Calculations on AlCu2Ni3 in P-3 with DFT-r2SCAN yield an a of 4.999 Å and a c of 6.168 Å.
Calculations on a substitutional Fe impurity at the Si site (site 1 of 4) in 8H-silicon carbide in P6_3mc (Fe doping level: 12.5%) with DD-PBE0 yield a calculated maximum bandgap in the neighbourhood of the Fermi energy of 0.958 eV and a calculated electronic gap between occupied and empty levels of 0.958 eV. In the lab, undoped SiC (8H, P63mc) shows a band gap of 2.86 eV (indirect, exciton gap).
With HSE06+D3, we obtain for a sheet of AgP2ScSe6 in P-31c (thickness of 3 layers) an avg. NN distance rNN of 2.308 Å.
With DFT-PBEsol, we obtain for the (1 1 0) surface of Au5GeZn4 in P4/mmm (film thickness 4.5 Å) a vacuum work function of 4.75 eV.
With DFT-HSE06, we obtain for Zr3Ti3GaSb2 in P-62m an enthalpy of formation of -0.76 eV per atom.
Calculations on the (1 1 0) surface of CHfN3Zr3 in P4mm (film thickness 11.4 Å) with r²SCAN+SOC yield a vacuum work function of 2.36 eV.
With vdW-DF, we obtain for a neutral interstitial B atom in AgHf2NZr in P4/mmm (30-atom supercell, referenced to the pure elements) (remark: doubtful: it includes the strain energy of another functional's geometry) an energy of formation of -0.03 eV.
With DFT-HSE06, we obtain for the (1 1 0) surface of pyrite palladium pernitride (film thickness 6.9 Å) (remark: doubtful: a label or description may not fit the structure that was computed) a vacuum work function of 4.77 eV.
Calculations on Ga substituting for Sn (site 2 of 3) in Sn3Ge4Se2Te5 in Cm (1 in 9) with DFT-PBEsol yield an a of 7.230 Å, a lattice parameter b of 4.188 Å, a c of 24.64 Å, a ⟨d⟩ from the doped site to its 6 NNs of 3.030 Å and a change in cell volume per atom of -0.968 %.
With DFT-PBEsol, we obtain for the (10-10) surface of CuSc3Si2Zn3 in P-62m (film thickness 5.5 Å) a vacuum work function of 3.57 eV.
With TASK, we obtain for the (1 1 0) surface of β-rubidium silanide (film thickness 14.0 Å) an E_vac − E_CBM of 0.74 eV.
With PET-MAD-S 1.6 (machine-learned potential), we obtain for the (0 1 0) surface of Mg3SeTe2 in Cc (film thickness 20.0 Å) a specific surface energy of 0.45 J/m².
With DFT-PBEsol, we obtain for Al9Pd13 in P-3m1 a density of states N(E) averaged over approximately EF ± 0.4 eV of 0.313 states/eV per atom.
Calculations on the (10-10) surface of Ge2Nb3SiTi3 in P-62m (film thickness 11.8 Å) with MS-B86bl yield a density of states N(E) averaged over approximately EF ± 0.2 eV of 0.706 states/eV per atom.
With PBEsol+DMFT, we obtain for a substitutional Ti impurity at the Te site (site 4 of 5) in Ga7Te10 in R32 (1 out of 20) a maximum dynamically screened moment of a d shell in the paramagnetic state of 0.189 μB and an instantaneous d-shell moment (maximum over sites) of 1.453 μB.
Calculations on the (10-10) surface of Sc2Se in P63/mmc (9.2 Å film) with DFT-HSE06 (remark: doubtful: it includes the strain energy of another functional's geometry) yield a specific surface energy of 1.09 J/m².